Computed values

r²SCAN+DMFT at 600 K with a fixed double counting gives D019 Co3Pt in P63/mmc (double counting: fixed, bands: r2scan, kelvin: 600) a relative change in resistivity for a tenfold reduction in the assumed scattering rate of 25 % and a κel (DMFT, PM phase, T = 600 K) of 32.5 W m⁻¹ K⁻¹.
DFT-r2SCAN predicts that the (110) surface of Na4ZnGa12P10 in I-43m (remark: perhaps lowered by a distortion) has a surface energy σ of 0.73 J/m².
DFT-r2SCAN predicts that tetragonal Ir2Os2ThSrSi4 in P-4m2 has a density ρ of 11.22 g/cm3, a formation energy ΔEcp relative to the most competing phases of 16 meV per atom, an E_coh of 6.54 eV/atom and an electronic density of states at the Fermi level N(EF) of 0.42 per eV per atom.
DFT-r2SCAN predicts that AlSnAsO6 in P312 (temperature: 300) has a r2SCAN Boltzmann-transport lattice thermal conductivity κl along the best-conducting direction at room temperature of 31.54 W m⁻¹ K⁻¹, an isotope-pure κph at room temperature, averaged over directions (BTE, r2SCAN) of 30.38 W m⁻¹ K⁻¹, a four-phonon (4ph) share of scattering among the phonons responsible for heat transport at room temperature from the Peierls–Boltzmann equation in r2SCAN of 1.9 %, a r2SCAN BTE mean free path Λ50 at 50% thermal conductivity accumulation at room temperature of 97.1 nm, a κ_lat along the a axis at room temperature from the phonon Boltzmann equation in r2SCAN of 28.65 W m⁻¹ K⁻¹ and a lattice contribution to the thermal conductivity along b at room temperature (Boltzmann transport, r2SCAN meta-GGA) of 28.65 W m⁻¹ K⁻¹.
DFT-HSE06 gives tetragonal Ti2AlAsO8 in I-42d a net spin moment of 0.00 μB/atom.
r²SCAN+rVV10 predicts that tetragonal Bi4Rb4O11F in P4/mmm (remark: with spin-orbit coupling) has a formation energy ΔEcp relative to the most competing phases of 44 meV per atom.
DFT-r2SCAN gives tetragonal AlGaO3 in I-4m2 a density ρ of 4.91 g/cm3, a formation energy ΔEcp relative to the most competing phases of 187 meV per atom and an E_coh of 5.50 eV/atom.
DFT-HSE06 gives Ti5WO13 in P-1 a ΔHf of -2.93 eV/atom.